Simulation summary

- Mg2Pd5P2 (P4/mmm), partner: Cu(001), face: (1 0 0): a learned potential, on a structure that it relaxed and DFT didn't adhesion work with the copper (001) surface predicted by a machine-learned interatomic potential on its own optimized geometry, without DFT optimization 2.73 J/m^2
- HfNi2Si2 (I4/mmm), partner: Cu(001): a learned potential, on a structure that it relaxed and DFT didn't adhesion work with the copper (001) surface predicted by a machine-learned interatomic potential on its own optimized geometry, without DFT optimization 3.41 J/m^2
- TiNi5Al2 (Cmmm), partner: Cu(001): a learned potential, on a structure that it relaxed and DFT didn't adhesion work with the copper (001) surface predicted by a machine-learned interatomic potential on its own optimized geometry, without DFT optimization 4.21 J/m^2, wetting ratio with the copper (001) surface predicted by a machine-learning force field on a geometry optimised by that force field and not by DFT 1.11
- Ta2Ge (I4/mcm), partner: Cu(001), face: (0 0 1): a learned potential, on a structure that it relaxed and DFT didn't adhesion work with the copper (001) surface predicted by a machine-learned interatomic potential on its own optimized geometry, without DFT optimization 3.88 J/m^2, wetting ratio with the copper (001) surface predicted by a machine-learning force field on a geometry optimised by that force field and not by DFT 1.02